DFT results

Calculations on substitutional Pt on the Ga site in luzonite-type Ga<sub>0.75</sub>Al<sub>0.25</sub>As (an ordered alloy) with DFT-r2SCAN (remark: this charge state isn't settled) yield a Bader charge on Pt for defect charge state q = +1 of -0.32 e, a Bader charge on Pt for defect charge state q = 0 of -0.33 e and a Bader charge on Pt for defect charge state q = -1 of -0.37 e.

Calculations on interstitial Pt in cubic lanthanum oxide (Ia-3) with DFT-r2SCAN (remark: the guest may have taken a host atom's site; this charge state isn't settled) yield a Bader charge on Pt for defect charge state q = -3 of -1.15 e.